First-principles data

compound & space group & case & functional & E$_f$ [eV atom⁻¹] & measured \\
\hline
NaPo & P63/mmc & - & r²SCAN+rVV10 & -0.7 & - \\
thorium manganese germanide ThMnGe$_2$ & Cmcm & - & DFT (r2SCAN) & -0.6 & - \\
CuGaF6 & P321 & - & DFT-PBE & -1.9 & - \\
RbAuBi & Imma & - & r²SCAN+rVV10 & -0.3 & - \\
lithium magnesium nickel oxide Li$_2$Mg$_5$Ni$_3$O$_{10}$ & P$\bar{1}$ & - & DFT (r2SCAN) & -2.2 & - \\
KNaCo4As4 & P4/mmm & - & DFT (r2SCAN) & -0.3 & - \\
barium strontium tin selenide BaSr$_2$SnSe$_4$ & P4/mmm & - & DFT (r2SCAN) & -1.9 & - \\
chromium hafnium oxide CrHf$_2$O$_6$ & P4$_2$/mnm & - & DFT-PBE & -2.8 & - \\
γ-H$_2$Mg & Pbcn & - & r²SCANh & -0.3 & H2Mg (rutile, P42/mnm): formation enthalpy -75 kJ/mol, or -0.259 eV/atom \\
cesium silver nickel oxide Cs$_3$AgNiO$_3$ & I4mm & - & DFT (r2SCAN) & -1.1 & - \\
MoNaO$_6$Si$_2$ & I4$_1$/acd & - & DFT (r2SCAN) & -2.6 & - \\
ZrRe & R-3m & no spin & DFT (r2SCAN) & -0.3 & - \\
MgB2N2 & R-3m & - & hybrid DFT (HSE06) & -0.6 & - \\
B$_2$H$_6$ & P2$_1$/c & - & r²SCAN+rVV10 & 0.0 & - \\
dysprosium magnesium molybdenum sulfide Dy$_3$Mg$_2$MoS$_8$ & P$\bar{4}$3m & - & DFT (r2SCAN) & -1.9 & - \\
Br$_2$Cl$_4$Sn$_3$ & Amm2 & - & optB86b-vdW & -1.1 & - \\
cesium sodium antimonide Cs$_2$NaSb$_3$ & C2 & - & DFT (r2SCAN) & -0.5 & - \\
MgRb$_2$S$_4$Si & I$\bar{4}$2d & - & r²SCAN+rVV10 & -1.3 & - \\
NiPt$_2$Ga$_4$ intermetallic & P4/mmm & - & DFT (r2SCAN) & -0.4 & - \\
cesium yttrium indium chloride Cs$_2$YInCl$_6$ & Fm$\bar{3}$m & - & r²SCAN+rVV10 & -2.2 & - \\
IrNiO$_6$Sm$_2$ double perovskite & - & - & hybrid DFT (HSE06) & -2.3 & - \\
lithium gadolinium arsenide Li$_4$GdAs$_2$ & R$\bar{3}$m & - & r²SCAN+rVV10 & -1.0 & - \\
silver lanthanum sulfide AgLaS & P4/nmm & - & DFT (r2SCAN) & -1.4 & - \\
lanthanum vanadium arsenide La$_3$VAs$_5$ & P6$_3$/mcm & - & DFT (r2SCAN) & -1.3 & - \\